Crystal  Symmetry  Theory  Result
Rb2NbI4Cl2  C2/m, monoclinic  r²SCAN+rVV10  m_h* along b 2.7 m₀; hole eff. mass (18° from c) 18 m₀; hole effective mass m_h* at 18° from the (100) normal 44 m₀
thallium copper cobalt chloride TlCuCoCl4  I-4, tetragonal  r²SCAN+U+rVV10  basal-plane hole effective mass 8.7 m₀; hole effective mass along the c axis 6.9 m₀
Cu2Cd3P10  R3m  r²SCAN  basal-plane hole effective mass 0.73 m₀; hole effective mass along the c axis 0.33 m₀
Hg3SiTe2F6  C2/m, monoclinic  r²SCAN+rVV10  m_h* along b 0.78 m₀; m_h* (9° from c*) 1.0 m₀; hole effective mass m_h* at 9° from [100] 1.7 m₀